First-principles data

PBEsol ΔSCF on r²SCAN+rVV10 geometries gives a surface Si atom (bonded to 3 Si, and to Si of the adsorbate; 1.7 Å below the adsorbate-free surface's top heavy atom) beside reacted Si2H6 (split into H5NSi (with NH2 from the slab, with no bond to the surface) and SiH3 (on Si)) on silicon (100) surface (2×1) whose dimers each carry one hydrogen atom and one NH<sub>2</sub> group, with all the groups on the same side of the row (at a coverage of 0.85/nm²) (remark: its lab check passed, but had no case like this; other products may be lower) a Si 2p3/2 binding energy (referenced to the vacuum level of the adsorbate-free surface, calibrated to one measured line) of 103.54 eV and a binding energy offset of the silicon 2p3/2 photoemission peak from the substrate's own peak of 0.15 eV.